## rhombohedral BaB2PbO6 in R-3, no. 148, F_O center, on 1 of 24 sublattice sites
HSE results
substitution energy: -0.67 eV

## Ba2FeWO6 in Fm-3m, Bi substituting for Fe, 1 in 4
r2SCAN+rVV10 results
remark: doubtful: the run may have ended in a false, metastable or unconverged electronic or spin state
substitution energy: 3.41 eV

## trigonal Co5Ni2Ge4 in P3m1, no. 156, Ga_Co center (next to 7 Co, 6 Ge and 1 Ni), on 1 of 15 sublattice sites
r²SCAN results
substitution energy: 0.23 eV

## tetragonal ordered Ba2.5Sr0.5Mg2 in P4/mmm, no. 123, Ca_Ba center (4-fold site), on 1 of 20 sublattice sites
HSE results
substitution energy: 0.15 eV

## IrNiGe2Si2 in R-3m, Al substituting for Ge, 1 in 8
DFT-LDA results
remark: doubtful: it includes the strain energy of another functional's geometry
substitution energy: -0.80 eV

## cubic NaPt3O4 in Pm-3n, no. 223, N_O center, on 1 of 16 sublattice sites
vdW-DF-cx results
remark: doubtful: it includes the strain energy of another functional's geometry
substitution energy: 2.26 eV

## Pd2Sn in Pnma, Mg substituting for Sn, 1 in 8
GGA-PBEsol results
substitution energy: -0.37 eV

## LaCuS2 in P21/c, As substituting for S (3-fold site), 1 in 16
r2SCAN+D3(BJ)-ATM results
remark: doubtful: it includes the strain energy of another functional's geometry
substitution energy: 2.23 eV